1. Ga vacancy near the interface of Al2O3 on GaN(0001), 6.1 Å inside GaN from its Ga-polar (0001) interface with Al2O3 (interface 1), bonded to 4 N: r2SCAN (remark: one site in one model; the defect moves or rebonds away from this site; not converged with the cell's size; the same calculation in HSE06 missed its lab check) transition level above valence band of GaN (+3/+2) 0.44 eV, transition level above valence band of GaN (+2/0) 0.18 eV
2. O vacancy near the SiO2/polar-GaN interfaces, 3.6 Å from the Ga-face GaN (0001) interface (interface 1) into the amorphous SiO2, bonded to 2 Si: r2SCAN (remark: one site in one model; a nearby site is lower; a lower state of another sort isn't counted; not converged with the cell's size; the same calculation in HSE06 missed its lab check) transition level above valence band of GaN (+2/0) 1.74 eV
3. interstitial H near the pseudomorphic Al0.25Ga0.75N/GaN(0001) interface, within GaN at 2.7 Å from interface 1, formed by its Ga face (0001) and Al0.25Ga0.75N, bonding changes from 1 N at charge +1 to 3 Ga at charge -1: HISS (remark: one site in one model; its depth differs with its charge; the same calculation in HSE06 missed its lab check) transition level above valence band of GaN (+1/-1) 3.36 eV
4. a Ga vacancy near the interface of pseudomorphic Al0.5Ga0.5N on GaN(0001), 6.0 Å into the Al0.5Ga0.5N from interface 2, the N face, (000-1), of GaN against Al0.5Ga0.5N, at a site bonded to 4 N: TASK (remark: one site in one model; the same calculation in HSE06 missed its lab check) transition level above valence band of GaN (0/-1) 0.61 eV, transition level above valence band of GaN (-1/-2) 1.06 eV
5. interstitial H near the interface of Si3N4 on the polar faces of GaN, 1.8 Å into the amorphous Si3N4 from interface 2, the N face, (000-1), of GaN against Si3N4, bonded to 1 N at charge +1, bonded to 1 Si at charge -1: HISS (remark: one site in one model; a metastable level in HSE06; the H stays a proton, with its electrons on the stack's own atoms; its depth differs with its charge; the same calculation in HSE06 missed its lab check) transition level above valence band of GaN (0/-1) 3.52 eV